Simulation summary

A sheet of Hf$_2$S$_6$Zr (space group C2/m) (2 layers) was studied in PBE+rVV10L, where its conduction band minimum below the vacuum level equals 5.30 eV. Within GGA-PBEsol, the Ga$_3$Lu (111) surface (space group Pm$\bar{3}$m) (4.8 Å film) is found to have a specific surface energy of 1.17 J/m^2. A neutral S vacancy (site 2 of 2) in SnSSe (space group P3m1) (24-atom cell, from the pure elements) was studied in PBE+D3(BJ), where its energy of formation equals 1.67 eV. Within HSE06@PBE, the (110) surface of rock-salt MgSe (space group Fm-3m) (9.7 Å film) is found to have a conduction band minimum below the vacuum level of 3.78 eV. A neutral B interstitial in CaIrO3 (space group Cmcm) (30-atom cell, from the pure elements) was studied in SevenNet-0 (machine-learned potential), where its energy of formation equals -1.67 eV. the ordered Sc$_{0.5}$Al$_{0.5}$N (110) surface (space group P4/mmm) (17.2 Å film) was studied in PBE0, where its VBM depth below vacuum equals 4.50 eV. Within r2SCAN+rVV10, a sheet of GeMgO$_4$Sn$_2$ (space group Pm) (1 layer) is found to have a CBM effective mass of 1.49 mₑ. Al$_{Si}$ in trimolybdenum silicide (space group Fm$\bar{3}$m) (1 in 8) was studied in GGA-PBE, where its substitution energy E$_{sub}$ equals 0.17 eV. Within vdW-DF-cx, AgCr$_2$K$_2$O$_8$Rb (space group P$\bar{3}$m1) (remark: doubtful) is found to have a CBM effective mass of 2.84 mₑ. A neutral Ge interstitial in Ge3Si (space group P3m1) (32-atom cell) was studied in r²SCAN (remark: doubtful: the cell, or its vacuum, may be too small for this result), where its largest host-atom relaxation distance equals 1.578 Å. As measured, CdSe (P63mc) has an electron affinity of 4.95 eV (approximate value). Within PBEsol+D3(BJ), the wurtzite cadmium(II) selenide (11$\bar{2}$0) surface (8.6 Å film) is found to have a conduction band minimum below the vacuum level of 4.31 eV. Pb substituting for Al (site 1 of 3) in GaAlAs2 (space group P1) (1 in 6) was studied in revTPSS (remark: doubtful: it includes the strain energy of another functional's geometry), where its substitution energy E$_{sub}$ equals 2.19 eV. Within MACE-MPA-0 (machine-learned potential), ordered Cs$_{0.25}$K$_{0.5}$Na$_{0.25}$ (space group P4/mmm) is found to have a Hill-averaged shear modulus G$_H$ of 0.75 GPa, an aggregate Young's modulus Y (VRH) of 2.10 GPa, an elastic constant C$_{11}$ of 3.79 GPa, an elastic constant C$_{12}$ of 3.42 GPa, an elastic constant C$_{13}$ of 3.91 GPa and an elastic constant C$_{33}$ of 5.35 GPa. InGa3O6 (space group R3) was studied in DFT-LDA (remark: doubtful: it includes the strain energy of another functional's geometry), where its E$_{mix}$ (ref. Ga$_2$O$_3$ and In$_2$O$_3$, both R$\bar{3}$c) equals 20.97 meV/atom. Within GGA-PBE, Sb substituting for Nb in TaNbW2C4 (space group P3m1) (1 in 4) (remark: doubtful: it includes the strain energy of another functional's geometry) is found to have a substitution energy E$_{sub}$ of 6.89 eV. Within GGA-PBE, the ReTa (100) surface (space group Cmmm) (11.0 Å film) is found to have an electronic density of states near the Fermi level (within about 0.2 eV) of 0.826 states/eV per atom.